Computed values

Compound & Space group & System & Theory & Remark & Result \\
\hline
AsI3 & R-3 & at 1 GPa & SevenNet-0+D3(BJ) (machine-learned potential) & - & lowest optical phonon at the zone centre (negative if imaginary) 38.35 cm⁻¹ \\
Sn₃Si₃C₂Ge₄ & Pmm2 & +2% biaxial strain in the (100) plane, other dimensions held & PBEsol & - & calculated band gap 0.00 eV \\
TaSi₂C₃ & P3m1 & - & PET-OMat-S (machine-learned potential) & - & volume 11.7 Å³ per atom \\
K₄GeCS₆ & Cm & on the lattice of Ag4GeCS6 & PBE & - & static dielectric constant 6.0 \\
TiSiO4 & P2 & +2.4% biaxial strain in the (001) plane & PBE & doubtful & electron effective mass 5.71 electron masses \\
Pb5S4Se & I-4m2 & - & PBEsol & - & volume 35.8 Å³ per atom \\
Ba₃ZrTi₂O₉ & P4mm & at 5 GPa & PBEsol & doubtful & hole mass (harmonic mean over directions) 1.235 m_e \\
Al₂O₂Se & I4/mmm & - & PBEsol & - & density 4.468 g/cm³; mean distance to the nearest neighbour 2.125 Å; lattice constant a 3.422 Å; lattice constant c 10.47 Å; mean distance from the Al site to its 4 nearest neighbours 1.905 Å \\
Co₂TiAl₄ & Cm & - & r²SCAN & - & density 4.886 g/cm³; mean distance to the nearest neighbour 2.497 Å; lattice constant a 9.162 Å; lattice constant b 2.849 Å; lattice constant c 7.133 Å; β of the conventional cell 92.54 ° \\
MgCd2ZnO4 & P3m1 & - & LDA & - & calculated band gap 0.29 eV \\
Y₃TiO₆ & P6̄2m & +1% biaxial strain in the (0001) plane & r2SCAN+rVV10 & - & magnetic moment 0.08 μB per atom \\
cristobalite-type BPO4 & I-4 & +0.75% biaxial strain in the (001) plane & r²SCAN & - & calculated band gap 8.24 eV \\